r2SCAN+rVV10 gives Co₃MnSe₄ [I-42m, #121] a total magnetic moment per atom of 0.25 Bohr magnetons per atom.
As measured, MnO (cubic, Fm-3m) has a formation enthalpy of -385 kJ/mol (298 K). r2SCAN+U gives manganese(II) oxide [P6₃/m, #176] a heat of formation of -1.87 eV/atom.
r2SCAN predicts that CrGa4Ge [P2221] has a heat of formation of -0.03 eV/atom.
PBEsol+DMFT at 600 K with a fixed double counting gives K₂Cu₄Fe₂S₅ [I4/mmm, #139] (double counting: fixed, bands: pbesol, kelvin: 600) a magnetic-ion share of the DMFT DOS at the gap edge where that share is smaller (0 if gapless or if a wide band sets the gap) of 0.00 %.